First-principles data

Formula & Symmetry & Method & Bulk modulus [GPa] & observed \\
\hline
zinc aluminum rhodium oxide (ZnAl$_{2}$Rh$_{2}$O$_{7}$) & R3m & r2SCAN meta-GGA & 225 & - \\
intermetallic HfZrGa$_{3}$Bi & Cmcm & r2SCAN meta-GGA & 99 & - \\
YTiO$_{2}$N & Cc & r2SCAN meta-GGA & 149 & - \\
intermetallic Pd$_{2}$CuAg$_{7}$ & Pm & r2SCAN meta-GGA & 121 & - \\
thorium phosphide (Th$_{3}$P$_{4}$) & I-43d & r2SCAN meta-GGA & 111 & bulk modulus = 126 GPa \\
Nd$_{4}$N$_{2}$Se$_{3}$ & C2/m & r2SCAN meta-GGA & 64 & - \\
PaOs3B & Pm-3m & r2SCAN meta-GGA & 286 & - \\
titanium iron ruthenium silicide (TiFeRuSi) & F-43m & r2SCAN meta-GGA & 254 & - \\
KScCl2F2 & P4/mmm & r2SCAN meta-GGA & 47 & - \\
cesium beryllium fluoride (CsBe$_{2}$F$_{5}$) & P4$_{1}$32 & r2SCAN meta-GGA & 25 & - \\
K2BeO2 & P21/c & r2SCAN meta-GGA & 43 & - \\
wolframite-type GaTaO$_{4}$ & - & r2SCAN meta-GGA & 224 & - \\
SiB3CP3 & P3m1 & r2SCAN meta-GGA & 180 & - \\
lithium niobite (LiNbO$_{2}$) & - & r2SCAN meta-GGA & 167 & - \\
intermetallic PdPtCu & P2/m & r2SCAN meta-GGA & 207 & - \\
SnSi10N12 & I-43m & r2SCAN meta-GGA & 195 & - \\